Q: What does r2SCAN give for In at the Σ9 symmetric tilt grain boundary with [1-10] tilt axis and (221) habit plane in fcc Cu (solute at the Cu site with the most free volume, 1 atom per 0.77 nm²) (remark: this method missed its lab check)?
A: The energy of the segregated solute minus that of the solute on a substitutional site in bulk Cu is -0.33 eV.